DFT results

- amorphous SiO2 film surface with an areal OH density of 4.1/nm², reaction O-[C10H23Si]* + HfCp(NMe2)3 → O-Hf(C5H5)(NMe2)2* + [C10H23Si]NMe2 (HfCp(NMe2)3 = (cyclopentadienyl)tris(dimethylamido)hafnium) at a full inhibitor layer of (dimethylamino)dimethyl(octyl)silane (bound by SiMe2(nOct)(NMe2) + H* → SiC10H23* + C2H7N; 2.8 per nm²), 1.45 nm² cell: rev-vdW-DF2//r2SCAN+rVV10 (remark: not checked against measurements; a spectator ligand has slipped on or left its metal; one patch of a glass that a learned potential made; the slab has a lower form) final-state energy with products adsorbed, relative to reactants at infinite separation 2.45 eV
- clean TiN(100) surface, RuO4 adsorbed on a full inhibitor layer of butanal (bound by butanal → C4H7O* + ½ H2; 5.6 per nm²), less one molecule per cell,, 1.78 nm² cell: r2SCAN+rVV10 closest O···Ti contact, O of the molecule to Ti of the surface 1.77 angstrom, vertical distance of the precursor's Ru above the undisturbed layer's highest heavy atom -2.7 angstrom, sum of the Bader net atomic charges over the adsorbed molecule -1.28 e
- bare Ru(0001), reaction [C6H12BO2]* + Ru(EtCp)2 → EtCp* + [C6H12BO2]Ru(EtCp)* (Ru(EtCp)2 = bis(ethylcyclopentadienyl)ruthenium) at a full inhibitor layer of pinacolborane (bound by HBpin → BC6H12O2* + ½ H2; 2.5 per nm²), 1.57 nm² cell, gas at 10 Pa: transition-state theory on rev-vdW-DF2//r2SCAN+rVV10 (remark: not checked against measurements; from a constrained structure, not a true saddle; the final products' energy is unknown; with estimated vibrations) log10 of the net rate per site in s⁻¹ at 150 °C, for this reaction in the absence of competing ones -69.3, log10 of the net rate per site in s⁻¹ at 250 °C, for this reaction in the absence of competing ones -56.4, log10 of the net rate per site in s⁻¹ at 350 °C, for this reaction in the absence of competing ones -47.5
- amorphous HfO2 with 6.7 F per nm², MoO2Cl2 adsorbed on a full inhibitor layer of butanethiol (bound by BuSH + F* → C4H9S* + HF; 4.2 per nm²), less one molecule per cell,, 1.19 nm² cell, gas at 10 Pa: transition-state theory on rev-vdW-DF2//r2SCAN+rVV10 (remark: not checked against measurements; one patch of a glass that a learned potential made; the slab has a lower form; with estimated vibrations) log10 of the equilibrium fractional coverage by the intact molecule at 400 °C, ignoring reactions -8.3
- bare Mo(110), reaction HfCp2Me2 → Hf(C5H5)2Me* + Me* (HfCp2Me2 = bis(cyclopentadienyl)dimethylhafnium), 1.12 nm² cell, gas at 10 Pa: transition-state theory on r2SCAN+rVV10 (remark: this method missed its lab check on sticking probabilities; a higher saddle may lie on the way; a lower path may exist; other bonds change too; the adsorbed molecule has a nearly broken bond; the product can fall back, so it assumes a further step that takes 1 s) log10 of the net rate per site in s⁻¹ at 150 °C, for this reaction in the absence of competing ones 2.3, log10 of the net rate per site in s⁻¹ at 250 °C, for this reaction in the absence of competing ones 1.8, log10 of the net rate per site in s⁻¹ at 350 °C, for this reaction in the absence of competing ones 1.5, log10 of the net rate per site in s⁻¹ at 450 °C, for this reaction in the absence of competing ones 1.1
- bare W(110) surface, reaction Hf(NMe2)4 → Hf(NMe2)3* + NMe2* (Hf(NMe2)4 = tetrakis(dimethylamido)hafnium) at a full inhibitor layer of (3-aminopropyl)triethoxysilane (bound by APTES → SiC7H18NO2* + C2H5O*; 1.3 per nm²), 1.48 nm² cell: r2SCAN+rVV10 (remark: an unconfirmed saddle; the reference layer relaxed to a lower form) Bader charge of the reacting W atom at the transition state 0.34 e, Bader charge of the reacting Hf atom at the transition state 2.31 e, Bader charge of the reacting N atom at the transition state -1.16 e
- bare Cu(111), reaction [C4H9S]* + SiH3(NSi2H6) → NSi2H6* + [C4H9S]SiH3 at a full inhibitor layer of butanethiol (bound by BuSH → C4H9S* + ½ H2; 6.1 per nm²), less one molecule per cell,, 1.48 nm² cell: optB88-vdW//r2SCAN+rVV10 (remark: not checked against measurements; other bonds change too) ΔE, separated reactants → separated products 1.92 eV
- β-Si3N4(0001) with 6.0 OH and 6.0 NH per nm², carrying the product of O-H* + Mo(MeCp)(CO)2(NO) → O-Mo(CO)2(NO)* + MeCpH, reaction Mo(CO)2(NO)* + H2 → Mo(CO)(NO)(H2)* + CO, 1.50 nm² cell: HSE06-D3(BJ)//r2SCAN+rVV10 (remark: not checked against measurements; the precursor's own reaction is doubtful; the slab has a lower form) final-state energy with products adsorbed, relative to reactants at infinite separation 0.93 eV, ΔE, separated reactants → separated products 1.13 eV, by-product desorption energy 0.20 eV